First-principles data

- amorphous HfO$_2$ surface bearing 6.7 OH groups per nm², reaction O-H* + SiCl4 → O-SiCl3* + HCl, 1.19 nm² cell, gas at 10 Pa: transition-state theory on HSE06-D3(BJ)//r2SCAN+rVV10 (remark: r2SCAN+rVV10 missed its lab check on sticking probabilities; a lower path may exist; an adduct forms first, over the path's highest saddle; one patch of a glass that a learned potential made; the saddle may be that of another motion) activation energy for reaction out of the adsorbed state from the Arrhenius equation at 250 °C 0.75 eV, log k (base 10, k in s⁻¹) for the surface reaction from the adsorbed state at 250 °C 7.0, log10(k_−1/s⁻¹) for the reverse step at 250 °C 6.1, decadic logarithm of the reaction probability per incident molecule at 250 °C -1.9
- clean (111) surface of copper, reaction [C4H9S]* + Si(NCO)4 → NCO* + [C4H9S]Si(NCO)3 at a full inhibitor layer of butanethiol (bound by BuSH → C4H9S* + ½ H2; 6.1 per nm²), 1.48 nm² cell, gas at 10 Pa: transition-state theory on rev-vdW-DF2//r2SCAN+rVV10 (remark: not checked against measurements; a surface atom is drawn up, over an unknown barrier; an inhibitor lifts off the surface, over an unknown barrier; from a constrained structure, not a true saddle; the final products' energy is unknown; with estimated vibrations) lg(r$_{net}$ / s⁻¹) per site, competing pathways excluded, T = 150 °C -48.7, lg(r$_{net}$ / s⁻¹) per site, competing pathways excluded, T = 250 °C -39.8, lg(r$_{net}$ / s⁻¹) per site, competing pathways excluded, T = 350 °C -33.7
- W(110), with half a layer of O in threefold hollows (2×1), reaction [C4H9S]* + HfCl4 → Cl* + [C4H9S]HfCl3* at a full inhibitor layer of butanethiol (bound by BuSH → C4H9S* + ½ H2; 5.3 per nm²), less one molecule per cell,, 1.70 nm² cell, gas at 10 Pa: transition-state theory on rev-vdW-DF2//r2SCAN+rVV10 (remark: not checked against measurements; from a constrained structure, not a true saddle; the product can fall back, so it assumes a further step that takes 1 s; the reference layer relaxed to a lower form; the top may be a constrained point on the way into the layer; with estimated vibrations) lg(r$_{net}$ / s⁻¹) per site, competing pathways excluded, T = 150 °C -11.9, lg(r$_{net}$ / s⁻¹) per site, competing pathways excluded, T = 250 °C -9.7, lg(r$_{net}$ / s⁻¹) per site, competing pathways excluded, T = 350 °C -9.3
- bare Ru(0001), reaction [C8H17S]* + HfCp(NMe2)3 → NMe2* + [C8H17S]Hf(C5H5)(NMe2)2 (HfCp(NMe2)3 = (cyclopentadienyl)tris(dimethylamido)hafnium) at a full inhibitor layer of 1-octanethiol (bound by OctSH → C8H17S* + ½ H2; 5.7 per nm²), 1.57 nm² cell: optB88-vdW//r2SCAN+rVV10 (remark: not checked against measurements; from a constrained structure, not a true saddle) transition-state energy relative to the separated reactants 9.68 eV, energy barrier with respect to the adsorbed state 10.40 eV
- bare TiN(100), MoCl5 adsorbed on a full inhibitor layer of butanoic acid (bound by nPrCOOH → C4H7O2* + ½ H2; 5.6 per nm²), 1.78 nm² cell, gas at 10 Pa: transition-state theory on rev-vdW-DF2//r2SCAN+rVV10 (remark: not checked against measurements; each molecule is taken to wait as the bound ion; the adsorbed precursor is ionized, so this holds only at about one per cell; with estimated vibrations) log10 of the fractional coverage of physisorbed or chemisorbed intact molecules in equilibrium with the gas at 400 °C, not counting reactions -3.9
- amorphous SiO$_2$ surface bearing 4.1 OH groups per nm², reaction O-[C10H23Si]* + MoCl5 → O-MoCl4* + [C10H23Si]Cl at a full inhibitor layer of (dimethylamino)dimethyl(octyl)silane (bound by SiMe2(nOct)(NMe2) + H* → SiC10H23* + C2H7N; 2.8 per nm²), less one molecule per cell,, 1.45 nm² cell: HSE06-D3(BJ)//r2SCAN+rVV10 (remark: not checked against measurements; one patch of a glass that a learned potential made; the reference layer relaxed to a lower form; the slab has a lower form) transition-state energy relative to the separated reactants 2.25 eV, energy barrier with respect to the adsorbed state 3.00 eV, reaction energy with the products still adsorbed, referenced to the separated reactants 0.70 eV, ΔE$_{rxn}$ (separated reactants → separated products) 0.62 eV